Compound & Case & Functional & Remark & Result \\
\hline
α-cristobalite SiO2(101) surface with 4.9 single silanol groups/nm² & reaction O-GeCl3* + NH3 → O-GeCl2(NH2)* + HCl (co-reactant's ligand exchange; following O-H* + GeCl4 → O-GeCl3* + HCl; the grafted Ge is bonded to one O of the surface), 1.63 nm² cell & RPBE//r2SCAN+rVV10 & r2SCAN+rVV10 missed its lab check on barriers & E_act (adsorbed reactants → TS) 0.72 eV; ΔE‡ relative to separated reactants 0.43 eV; reverse barrier from the adsorbed products 0.29 eV; overall barrier height including desorption, max(Ej − Ei) over all states i and later states j 0.72 eV \\
clean Ge(001)-(2×1) apart from the reaction site & reaction SiH2Cl* → SiHCl* + H* (decomposition of an adsorbed fragment; the group's H moves to a surface Ge atom that is bonded to its site, and its Si atom bonds to a surface Ge atom that is bonded to its site) at neighbouring atoms of two dimers in one row (Ge-SiH2Cl and Ge-Cl), 2.56 nm² cell & rev-vdW-DF2//r2SCAN+rVV10 & r2SCAN+rVV10 missed its lab check on barriers; a state with two lone dangling bonds may have a lower, spin-polarized form; the reference surface relaxed to a lower form & energy barrier 0.76 eV \\